{"compound": "Mg2Sc4SnSi3", "space_group": "Amm2", "method": "r2SCAN", "formation energy [eV/atom]": -0.65}
{"compound": "TaSe2", "space_group": "Cmce", "system": "sheet, 1 layer", "method": "r²SCAN+D3(BJ)", "formation energy [eV/atom]": -0.83}
{"compound": "D019 WIr3", "method": "TM", "remark": "doubtful: it includes the strain energy of another functional's geometry", "formation energy [eV/atom]": -0.34}
{"compound": "Cu5CoPt2Ni6", "space_group": "Cm", "method": "PBEsol", "formation energy [eV/atom]": 0.03}
{"compound": "Au4Ag2Cd3", "space_group": "C2/m", "method": "BEEF-vdW", "formation energy [eV/atom]": -0.10}
{"compound": "Ca3ZnN", "space_group": "Pm-3m", "method": "PET-MAD-S 1.6 (machine-learned potential)", "formation energy [eV/atom]": -0.59}
{"compound": "Zr2AlSi2", "space_group": "C2/c", "method": "rMS-RPBEl", "remark": "doubtful: it includes the strain energy of another functional's geometry", "formation energy [eV/atom]": -0.74}
{"compound": "EuIn2Ir4Ge4", "space_group": "I-42m", "method": "HSE06", "remark": "doubtful: it includes the strain energy of another functional's geometry", "formation energy [eV/atom]": -0.62}
{"compound": "Co5GaAl4", "space_group": "P4/mmm", "method": "r2SCAN", "formation energy [eV/atom]": -0.47}
{"compound": "Sr2HfTe4", "space_group": "Pbam", "method": "LDA", "remark": "doubtful: it includes the strain energy of another functional's geometry", "formation energy [eV/atom]": -1.25}
{"compound": "Cr2SbTe6", "space_group": "P-31m", "method": "PBEsol", "remark": "not the ground state", "formation energy [eV/atom]": -0.10}
{"compound": "GaPbIO6", "space_group": "P312", "method": "MACE-MPA-0 (machine-learned potential)", "formation energy [eV/atom]": -1.17}
{"compound": "Sc3Rh2In3", "space_group": "P-62m", "method": "PET-OMAD-S (machine-learned potential)", "formation energy [eV/atom]": -0.72}
{"compound": "MgHf4TiNi6", "space_group": "Imm2", "method": "r2SCAN", "formation energy [eV/atom]": -0.40}
{"compound": "NaLiPdZnO4", "space_group": "P2/m", "method": "PBEsol", "formation energy [eV/atom]": -1.25}
{"compound": "YNiCuSi2", "space_group": "I-4m2", "method": "HSE06", "remark": "doubtful: it includes the strain energy of another functional's geometry", "formation energy [eV/atom]": -0.76}